Calculated properties

DFT-r2SCAN run on YScAu6 [Pmm2], (1 0 0) surface, ScAu3-terminated, with YAu3 beneath and, on the other side, YAu3-terminated, with ScAu3 beneath finished: average surface energy = 1.10 J m⁻², azimuthally averaged mean surface stress (tensile > 0) = 1.9 N/m